DFT results

Calculations on a vacancy on the Se sublattice in monoclinic GaBeCuSe3 (Cm) (site 2a at 0.49 0 0.73) with r2SCAN with HSE06 band edges yield an unpaired-spin count for q = 0 of 0.00, an unpaired-spin count for q = -1 of 1 and an unpaired-spin count for q = -2 of 0.00.
Calculations on an isolated Se impurity in monoclinic Ru2Y5 (C2/c) with r²SCAN (remark: it replaces Ru) yield a ΔH_sol at saturation of 0.50 eV and a solute relaxation volume of 7.9 Å³ per solute atom.
Calculations on dilute Sc replacing Ti in trigonal Ti3O (P-31c) with r²SCAN (remark: with a chemical potential of -0.14 eV for the replaced atom) yield a solution energy relative to the elemental solute of 0.10 eV.
With r2SCAN on a learned potential's paths, we obtain for Se migration by the vacancy mechanism in TiSe (Pnma) (path: the easiest that leads in all three directions) a migration energy for three-dimensional diffusion of 3.02 eV.
With r²SCAN, we obtain for an orthorhombic NiYC2(0 1 1) slab (Amm2) (Y termination above C) a WF of 2.88 eV.
Calculations on the (0001) surface of GeAsTe3 (P-31m) (ending in 3 Te over Ge, from the bulk band edges) with r2SCAN+rVV10 yield a valence band maximum below the vacuum level of 4.80 eV.
With r²SCAN, we obtain for a monoclinic PtNiSb4(1 0 0) slab (P2/m) (a half layer of Ni termination above Sb) a WF of 4.53 eV.
With r2SCAN+rVV10 with HSE06 band edges, we obtain for In replacing Cd in orthorhombic Cd3TeS2 (Fdd2) (site 16b at 0.02 0.08 0.51, in the growth that favours it most) a ΔE_f(q = +1) with the Fermi energy at the VBM of -1.20 eV, a ΔE_f(q = 0) with the Fermi energy at the VBM of 0.45 eV and a ΔE_f(q = -1) with the Fermi energy at the VBM of 2.86 eV.
Calculations on the (100) surface of rock-salt PbTe (Fm-3m) (ending in PbTe over PbTe) with r2SCAN+rVV10 yield an out-of-plane displacement of outer lead atoms (positive away from the slab centre) of -0.20 Å and an out-of-plane displacement of outer tellurium atoms (positive away from the slab centre) of -0.01 Å.
Calculations on a tetragonal Ta4N5(0 0 1) slab (I4/m) (Ta4N5 termination above Ta4N5) with r²SCAN yield a WF of 2.92 eV.
With r2SCAN+rVV10, we obtain for a neutral Mg vacancy in MgCdTe2 (R3m) (Mg-rich) a total moment difference (final − initial) of 0.0 Bohr magnetons.
With r2SCAN+rVV10 with HSE06 band edges, we obtain for O on As's site in Ba3Al3As5 (R-3c) (site 18e at 0.63 0 0.25) an emission FWHM at room temperature for hole capture in charge state -1 of 0.42 eV.
With r2SCAN+rVV10 with HSE06 band edges, we obtain for N replacing Se in rhombohedral ordered CdSe0.2S0.8 (R3m) (remark: further charges may be stable) an unpaired-spin count for q = 0 of 1 and an unpaired-spin count for q = -1 of 0.00.
Calculations on the (10-11) surface of Sc3MoO6 (R-3) (ending in half a plane of Mo over O) with r2SCAN+U yield a surface energy of 2.04 J m-2.
With r²SCAN, we obtain for a tetragonal CuAg4F5(3 1 0) slab (I4/m) (F termination above F and Ag) a surface energy of 0.55 J m-2.
Calculations on an Y-on-Rb antisite defect in monoclinic ScYRb2Te4 (P2/m) (site 1e at 0.5 0.5 0, in the growth that favours it most) with r2SCAN+rVV10 with HSE06 band edges yield a ΔH_f (E_F = E_VBM + E_g/2) of 1.09 eV.
Calculations on the (311) surface of Sr2MnZrO6 (Fm-3m) (ending in 2 O (out of SrO3) over Zr, from the bulk band edges) with r2SCAN+U yield a valence band maximum below the vacuum level of 6.44 eV.
Calculations on a tetragonal AlMg2CuSe4(1 0 1) slab (I-42m) (a half layer of Cu termination above Se, from the bulk band edges) with HSE06 yield a valence band maximum below the vacuum level of 6.12 eV.
Calculations on a vacancy on the As sublattice in orthorhombic InAsSe3 (Cmc2_1) with r2SCAN+rVV10 with HSE06 band edges (remark: further charges may be stable) yield an E(1+/3-) - E_VBM of 0.47 eV and an E_CBM - E(1+/3-) of 0.76 eV.
Calculations on Cl replacing O in triclinic stannic iodate (P-1) (site 2i at 0.27 0.14 0.55, in equilibrium with the phases into which the crystal would decompose) with r2SCAN+rVV10 with HSE06 band edges yield a ΔE_f(q = +1) with the Fermi energy at the VBM of -0.04 eV, a ΔE_f(q = 0) with the Fermi energy at the VBM of 2.82 eV and a ΔE_f(q = -1) with the Fermi energy at the VBM of 5.09 eV.
With r2SCAN with HSE06 band edges, we obtain for a vacancy on the Li sublattice in rhombohedral Al3LiCs2F12 (R-3m) (remark: further charges may be stable) an E(0/1-) - E_VBM of 3.13 eV and an E_CBM - E(0/1-) of 6.49 eV.
With r²SCAN, we obtain for cubic Ni3O4 (Fd-3m) an O atomic magnetic moment μ(O) of 0.11 Bohr magnetons.
With r2SCAN with HSE06 band edges, we obtain for a vacancy on the O sublattice in trigonal NbBaSbO6 (P-31c) (remark: further charges may be stable) a zero-phonon line for electron capture in charge state +1 of 2.11 eV, a Franck–Condon shift for electron capture at charge +1 of 1.42 eV, a mean phonon energy ħω for electron capture at q = +1 of 47 meV, a lower bound to the Huang-Rhys S factor for electron capture at a centre in charge state +1 of 30.2 and a classical ΔE_b for nonradiative electron capture at charge +1 of 0.08 eV.
With r2SCAN+rVV10 with HSE06 band edges, we obtain for Te vacancy in Ta6O13(TeO3)2 (P63/m) (in the growth that favours it most) a ΔH_f (E_F = E_VBM + E_g/2) of 2.52 eV.